{"formula": "amorphous Al₂O₃ on an amorphous InGaZn₄O₇ substrate", "case": "Zn atom (bonded to 4 O at 1.96 to 2.13 Å; 4.1 Å from the defect's centre; 1.3 Å into the amorphous Al2O3 from the interface) at C on O's site with added H (charge +7; 2.8 Å into the amorphous InGaZn4O7 from the interface) in a stack", "xc": "HSE06 ΔSCF", "remark": "atoms' shifts narrowly missed their lab check; one small model of the interface; includes a wider rearrangement of the stack; an unsure alignment; atoms move off their sites", "XPS binding-energy shift of Zn 2p from the same atom's defect-free value [eV]": 2.02}
{"formula": "the gas-phase ion-pair formation e⁻ + Co(NH2)(cod) → Co(cod)⁺ + NH2⁻ + e⁻", "case": "cod: 1,5-cyclooctadiene", "xc": "ωB97M-V//ωB97X-D3(BJ)", "remark": "not checked against measurements", "minimum energy thermochemically required for the reaction at 0 K [eV]": 7.79}
{"formula": "interstitial O near the a-HfO₂/a-SiO₂ interface", "case": "5.3 Å into the amorphous HfO2 from interface 1, bonded to 2 O at charge +2, bonded to 3 Hf at charge -2", "xc": "r²SCAN", "remark": "one site in one model; the defect moves or rebonds away from this site; not converged with the cell's size; the same calculation in HSE06 missed its lab check", "U_eff = E(q+1) + E(q−1) − 2E(q) at q = +1 [eV]": -0.32, "U_eff = E(q+1) + E(q−1) − 2E(q) at q = 0 [eV]": 1.16, "U_eff = E(q+1) + E(q−1) − 2E(q) at q = -1 [eV]": -0.77}
{"formula": "epitaxial Al₀.₂₅Ga₀.₇₅N constrained to the in-plane lattice of its GaN(0001) substrate", "case": "Al atom (bonded to 3 N at 1.86 Å; 2.1 Å from the defect's centre; 4.0 Å into the Al0.25Ga0.75N from the interface at the Ga face (0001) of GaN) at an N vacancy (charge +1; 6.1 Å into the Al0.25Ga0.75N from the interface at the Ga face (0001) of GaN) in a stack", "xc": "r2SCAN ΔSCF on HSE06 geometries", "remark": "atoms' shifts narrowly missed their lab check; one small model of the interface; the alloy is an ordered stand-in; the frozen core made Al's shifts 12% off in test molecules", "XPS binding-energy shift of Al 2p from the same atom's defect-free value [eV]": 0.79}
{"formula": "Ca/Ta co-substituted Pca2₁ Hf₀.₅Zr₀.₅O₂ (Ca on 6.25% of cation sites, Ta on 12.5% of cation sites)", "case": "stress-free, one quasi-random Hf13Zr13Ta4Ca2O64 cell", "xc": "LDA", "remark": "not checked against measurements", "K_VRH [GPa]": 220, "GH [GPa]": 108}
{"formula": "H₂O* on Ir(111) with C5H5 preadsorbed at 1.9 nm⁻²", "case": "1.61 nm² cell", "xc": "rev-vdW-DF2", "remark": "the layer rearranges into a lower form than its reference", "total net Bader charge summed over the adsorbate atoms [e]": 0.02, "change in surface work function after adsorption [eV]": -0.07, "wavenumber of the stiffest harmonic adsorbate mode [1/cm]": 3541}
{"formula": "H-terminated Ge(100)-(2×1) (one H per dimer atom)", "case": "Cl atom (bonded to Hf; one of 4 alike) of intact adsorbed HfCl4, coverage 0.78 per nm²", "xc": "r2SCAN+rVV10", "Cl-Hf bond distance [Å]": 2.31, "vertical position with respect to the top non-H surface atom prior to adsorption [Å]": 4.2}
{"formula": "monoclinic zirconium oxide", "sg": "P2₁/c", "case": "Sn replacing Zr, charge -1, spin 1/2, about C1 symmetry, nucleus: Zr with 7 O at 2.07 to 2.27 Å, 3.52 Å from the atom with the most spin", "xc": "HSE06", "remark": "this charge is never the stable one; the isotropic part lacks core polarization", "anisotropic component (A∥ − A_iso)/2 of the ⁹¹Zr hyperfine tensor [MHz]": 0.32}
{"formula": "hafnium zirconate", "sg": "Pc", "case": "Ti–Al defect pair (Ti(Hf)–Al(Hf)), polar orthorhombic phase, Hf and Zr in alternate (001) planes, charge -2, spin 1/2, about C1 symmetry, nucleus: Ti with 6 O at 1.98 to 2.19 Å, part of the defect and with the most spin", "xc": "HSE06", "∫(ρ↑ − ρ↓) dV over the atom's Voronoi cell [electrons]": 0.902, "net s-electron spin within the atom's projector augmented-wave sphere [electrons]": 0.006, "p-projected spin magnetization within the atom's PAW sphere [electrons]": 0.006, "integrated d spin density inside the atomic PAW sphere [electrons]": 0.869}
{"formula": "HCOOH* → COOH* + H* on EtCp-precovered Rh(111) (1.9 EtCp/nm²)", "case": "1.57 nm² cell", "xc": "RPBE//rev-vdW-DF2", "remark": "the clean surface's cell may differ in width; the clean surface's value is doubtful", "ETS(covered) − ETS(clean), both relative to the gas phase [eV]": 0.28}
{"formula": "gaseous PCl2(hmds)⁺", "case": "doublet, cation of: (bis(trimethylsilyl)amino)dichlorophosphine", "xc": "ωB97X-D3(BJ)", "distance from the P centre to the nearest ligand Cl atom [Å]": 1.973, "longest center-to-ligand P–Cl distance [Å]": 1.988, "P-N internuclear distance [Å]": 1.579, "∠Cl–P–Cl [degrees]": 106, "smallest Cl–P–N valence angle [degrees]": 114, "maximum Cl-P-N angle [degrees]": 115}
{"formula": "vitreous TiSi₂O₆", "case": "one N2 molecule, at one cell's bottleneck, in a ring of 1 Ti, 7 Si and 8 O atoms, centred 1.7 Å from the nearest atom of the undisturbed glass, closest contact N to O 2.64 Å", "xc": "rev-vdW-DF2 on r2SCAN+rVV10 geometries", "remark": "not checked against measurements; a learned potential made the glass", "permeation barrier (highest point on the lowest-barrier path through the glass, relative to the free gas) [eV]": 1.19, "energy barrier for diffusion along the easiest path through the glass (highest point minus lowest-energy site) [eV]": 1.55}
{"formula": "4H-carborundum", "case": "N–Cl defect pair (N(C)–Cl(C)), 4H polytype, charge +1, spin 1/2, on the hexagonal site of C and the hexagonal site of C, about C1 symmetry, nucleus: N with 3 Si at 1.75 to 1.78 Å, part of the defect, 5.06 Å from the atom with the most spin", "xc": "PBEsol on HSE06 geometries", "¹⁴N Fermi contact hyperfine constant [MHz]": 0.23, "nitrogen-14 anisotropic hyperfine parameter (A∥ − a)/2 [MHz]": 0.07, "¹⁴N nuclear quadrupole coupling constant [MHz]": -1.89, "∫(ρ↑ − ρ↓) dV over the atom's Voronoi cell [electrons]": 0.002}
{"formula": "a shorted capacitor of wurtzite Al0.67Sc0.33N (0001) on Pt(111) and under Zr-ended ZrN(111)", "case": "8 cation planes thick, ordered alloy with zigzag chains of the rarer cation, fcc Pt and rock-salt ZrN strained to fit the film, abrupt single-domain model, polarized toward the top interface, at the interface that the polarization points away from", "xc": "r2SCAN+rVV10", "remark": "not checked against measurements", "interfacial Al–Pt contact density (Al in the film, Pt in the electrode) [per nm²]": 21.7, "shortest contact distance between film Al and electrode Pt atoms [Å]": 3.00, "average Al(film)–Pt(electrode) contact distance [Å]": 3.03}
{"formula": "iodine loss from adsorbed CH₃I (CH₃I* → CH₃* + I*) on the Si/Ti-terminated C54-TiSi₂(131) slab with bulk axes a < b < c", "xc": "harmonic transition-state theory on rev-vdW-DF2", "remark": "this method missed its lab check on barriers", "log10 k_fwd (s⁻¹) at 200 °C": 9.0, "log10 k_fwd (s⁻¹) at 300 °C": 9.5, "log10 k_fwd (s⁻¹) at 400 °C": 9.9, "300 °C reverse rate constant per site at unit coverages, log10(k/s⁻¹)": -3.1, "log10 of the reaction probability per gas-surface collision at 300 °C": 0.0}
{"formula": "alpha-aluminium oxide", "sg": "R3̄c", "case": "Ca–C defect pair (Ca(Al)–C(O)), in its lowest form at each charge", "xc": "HSE06", "remark": "the pair may not be bound; not checked against measurements", "double acceptor level (1-/2-) above Ev [eV]": 4.71, "linear pressure coefficient of ε(-1/-2) − E_VBM [meV/GPa]": 17, "pressure derivative of the (-1/-2) level depth below the conduction-band minimum [meV/GPa]": 34}
{"formula": "Re", "sg": "P63/mmc", "case": "K migration by the vacancy mechanism, on Re's site, paired with a vacancy of Re", "xc": "r²SCAN", "remark": "not checked against measurements", "migration energy for three-dimensional diffusion [eV]": 2.51, "peak energy of the highest impurity–vacancy exchange step, measured from the most strongly bound impurity–vacancy pair [eV]": 2.51}
{"formula": "triniobium aluminide", "sg": "Pm3̄n", "case": "self-supporting film (orientation (110), thickness 1.01 nm), 11 atomic layers, both faces Nb-terminated and cut 0.92 Å above the next Al layer, 300 K, current along [1-10]", "xc": "PBEsol + non-self-consistent spin-orbit coupling on rescaled r2SCAN geometries", "remark": "not checked against measurements; functionals differ widely on its moments", "ballistic conductance per unit width G/W [G₀/nm]": 8.20, "Sharvin conductance per unit cross section GSh/A [×10¹⁵ S/m²]": 0.633, "ballistic conductance per area normalized to the bulk value": 0.676, "relative conductivity σ/σ_bulk (constant-τ approximation, same τ for both)": 0.519}
{"formula": "gaseous As(NEtMe)2(OH)", "case": "name: bis(ethylmethylamino)(hydroxy)arsine", "xc": "ωB97X-D3(BJ)", "distance from the As centre to the nearest ligand N atom [Å]": 1.819, "longest center-to-ligand As–N distance [Å]": 1.862, "As-O internuclear distance [Å]": 1.794, "∠N–As–N [degrees]": 96, "smallest N–As–O valence angle [degrees]": 94, "maximum N-As-O angle [degrees]": 104}
{"formula": "amorphous InGaO_x (In/Ga = 3/1)", "case": "O atom (neighbours Ga at 1.86 Å (which has 4 O), In at 2.14 Å (6 O), In at 2.32 Å (6 O), In at 2.39 Å (6 O)), defect-free, quenched sample 7", "xc": "r²SCAN", "remark": "not checked against measurements; a learned potential made the glass", "initial-state O 1s core-level shift (CLS) from the mean O binding energy in the defect-free film [eV]": -0.03}
{"formula": "the aqueous equilibrium [Pd(CH3N5)(OH)(H2O)2]⁺ ⇌ [Pd(CH2N5)(OH)(H2O)2] + H⁺", "case": "ligand, in any protonation state: 5-aminotetrazolate", "xc": "r2SCAN-D4/SMD//B3LYP-D4 with no outer waters and a literature proton hydration energy", "remark": "the same calculation in ωB97M-V/SMD missed its lab check; the method's mean absolute error on like measurements is 4.0 log units", "−log Ka at 25 °C": 3.4}
{"formula": "cubic Y2O3", "sg": "Ia-3", "case": "Zr on Y's site next to interstitial O, charge +1, on the Y site with 6 O at 2.25 to 2.33 Å, atom: O with 1 O at 1.48 Å, 1 Zr at 2.14 Å and 2 Y at 2.28 to 2.45 Å, part of the defect", "xc": "HSE06 ΔSCF on r2SCAN geometries", "remark": "such values missed their lab check", "O 1s core-level shift (CLS) referenced to the ideal bulk crystal [eV]": 3.43}
{"formula": "GaSb (110) surface, otherwise clean", "case": "reaction Cl* + H* → HCl(g) (recombinative desorption) at two bonded surface atoms (Ga-Cl and Sb-H), 1.58 nm² cell", "xc": "r2SCAN+rVV10", "d(Cl–H) at the TS (bond formed) [Å]": 1.66, "transition-state interatomic distance of the Sb–H bond broken in the reaction [Å]": 2.00, "transition-state interatomic distance of the Ga–Cl bond broken in the reaction [Å]": 2.43, "lower bound on ν‡ (imaginary mode, absolute value) [1/cm]": 651}
{"formula": "an O vacancy near the interface of HfSiO4 on Si(001)", "case": "0.9 Å into the amorphous HfSiO4 from interface 1, the upper (001) face of Si against HfSiO4, total charge 0, reaction: Si-Si + H2 → Si-H + H-Si", "xc": "r2SCAN+rVV10", "remark": "one path at one site in one model; not checked against measurements", "EIS relative to neutral site + H₂(g) [eV]": 0.12, "saddle-point energy relative to the neutral site and H₂ at infinite separation [eV]": 1.56, "ΔEFS vs. neutral site + H₂(g) [eV]": -0.41}
{"formula": "Ni_i in amorphous Ta₂O₅", "case": "charge 0, mean over cells", "xc": "HSE06 on r2SCAN geometries", "remark": "not checked against measurements; a learned potential made the glass", "activation barrier for moving 10 Å from the ground-state site [eV]": 1.24}
{"formula": "hydroxylated m-HfO₂(1̄11) (2.3 terminal OH nm⁻², 2.3 bridging OH nm⁻²)", "case": "reaction O-H* + O-AlMe2* → (O)2AlMe* + CH4 (later ligand exchange; following O-H* + AlMe3 → O-AlMe2* + CH4; the grafted Al is bonded to one O and one OH of the surface), 1.31 nm² cell", "xc": "RPBE//r2SCAN+rVV10", "remark": "not checked against measurements", "ΔE_rxn (to separated products) [eV]": -0.11, "reaction energy to the separated products, at the best site found [eV]": -0.51, "reaction energy to the bound products, pre-desorption [eV]": -0.04, "energy cost of releasing the product molecule from the surface into the gas phase [eV]": -0.07}
{"formula": "reaction Ti(CH3CH(CH3)O)4(g) + 2 Al(N(CH3)2)3(g) → TiAl(s) + AlH(N(CH3)2)2(g) + 4 CH3CHCH2(g) + 4 HCN(g) + 4 CO(g) + 23/2 H2(g)", "xc": "ωB97M(2) with measured sublimation enthalpies and rev-vdW-DF2's formation energy of the solid", "remark": "the same calculation in ωB97M-V missed its lab check", "ΔH_rxn(298 K) [eV]": 19.28}
{"formula": "2-atom antimony cluster on the bare (110) surface of rutile TiO₂", "case": "lowest flat-lying form", "xc": "r2SCAN+rVV10", "remark": "depends on the slab's thickness", "minimum intra-cluster Sb-Sb bond length [Å]": 2.61, "min. distance to a surface oxygen atom [Å]": 2.07, "net Bader charge of the cluster [e]": 0.40, "total Hirshfeld spin moment of the cluster [μ_B]": 0.0, "cluster/support interaction energy with the isolated cluster kept at its adsorbed geometry (positive for attraction) [eV]": 1.24}
{"formula": "MnP-type NiSi (101) twin boundary with Mn in place of Si", "case": "0.99 solute atoms per nm²", "xc": "r2SCAN + Landauer transport", "remark": "this method missed its lab check on pure metals' clean boundaries; a lower structure may exist; what a magnetic solute adds depends strongly on the functional; may not be converged", "spin-up areal resistance [fΩ m²]": 4.08, "RA_↓ [fΩ m²]": 4.34}
{"formula": "gas-phase dissociative ionization e⁻ + Y(NHMe)3 → Y(NHMe)2 + NHMe⁺ (rearranged) + 2 e⁻", "xc": "PBE0-D3(BJ)//ωB97X-D3(BJ)", "remark": "not checked against measurements", "minimum energy thermochemically required for the reaction at 0 K [eV]": 9.73}
{"formula": "gaseous hydridodimethylaluminium (AlHMe2)", "case": "Al atom (bonded to H and 2 C), isolated molecule", "xc": "CCSD(T) with a fixed core hole on r2SCAN+rVV10 geometries", "remark": "its lab check passed, but lacked some of these elements", "Al 2p3/2 CLS relative to Al coordinated to 3 Cl in an isolated AlCl₃ molecule [eV]": -2.76}
{"formula": "gas-phase ligand exchange Co(EtCp)2 + AlH3 → CoH(EtCp) + AlH2(EtCp)", "xc": "PBE0-D3(BJ)//ωB97X-D3(BJ)", "remark": "not checked against measurements", "enthalpy of TS 1 of 2 at 298 K relative to the separated reactants, quartet surface [kJ/mol]": -17.0}